| formula | symmetry | system | method | remark | result |
|---|---|---|---|---|---|
| SrSi4O9 | P21 | - | derived from a search for surface states (r²SCAN) | - | fraction of the bulk semilocal band gap retained at the surface 94 % |
| LiAlTiO4 | P4122, No. 91 | neutral O-site vacancy (V(O)), under oxygen-rich conditions | r²SCAN | - | formation enthalpy 6.75 eV |
| CsTi8Ta8C8P4Se8 | P-6m2 | - | r²SCAN | - | computed band-gap energy 0.00 eV |
| Ba4Cd4Ge19 | I-43m, No. 217 | (211) surface | r²SCAN | may be polar | E_surf 0.67 J/m² |
| Sc4Ti20N13 | C2/m | - | r²SCAN | - | density 4.77 g/cm^3; E_hull (compound itself excluded from the hull) 47 meV per atom; cohesion energy 6.14 eV per atom; N(EF) 0.48 per eV per atom |
| ThCr2Si2-type LuIr2Si2 | I4/mmm | - | r²SCAN | - | rigidity modulus 111 GPa; modulus of elasticity 281 GPa |
| Ni3Cu2Ga5 | P4/mmm, No. 123 | - | r²SCAN | - | magnetic moment per atom 0.00 μ_B/atom |
| Ti3O3N2 | Cmcm, No. 63 | - | HSE06 | - | computed min. direct gap 2.85 eV |
| Cs2LiScAs2 | P-4m2, No. 115 | (001) surface | r²SCAN+rVV10 | - | valence band maximum below the vacuum level 1.45 eV |
| NaLiAl2Te4 | I-4, No. 82 | - | an optimally tuned hybrid (PBE-based) | - | tuned fraction of short-range exact exchange 40.6 %; WF spread Ω for the orbital used to tune the hybrid 2.87 Å² |
| K2PdAs2S5 | Cmcm, No. 63 | - | r²SCAN | - | density 3.06 g/cm^3; E_hull (compound itself excluded from the hull) 78 meV per atom; cohesion energy 3.27 eV per atom |
| PtMoN2 | P-6m2 | - | r²SCAN | - | ΔEf -0.23 eV per atom |
| AgCu9Be5Si5Te20 | I-4 | - | r²SCAN+rVV10 | - | modulus of elasticity 79 GPa |
| ZnScInSnO6 | R3, No. 146 | - | r²SCAN | - | density 6.20 g/cm^3; E_hull (compound itself excluded from the hull) 51 meV per atom; cohesion energy 5.08 eV per atom |
| ScTi2V3Ga3C3 | Cmc21 | - | r²SCAN | - | ΔEf -0.68 eV per atom |
| CsAg2VO4 | I-42m, No. 121 | - | HSE06 | - | computed band-gap energy 3.01 eV |